Calculated properties

DFT (r2SCAN) run on hexagonal La3SnN (lanthanum tin nitride) in P63/mmc, No. 194 finished: elastic shear modulus = 39 GPa, Young's modulus (Y) = 98 GPa
DFT (r2SCAN) run on orthorhombic Sr2Ga3Ge (strontium gallium germanide) in Fmmm, No. 69 finished: net spin moment = 0.00 μ_B/atom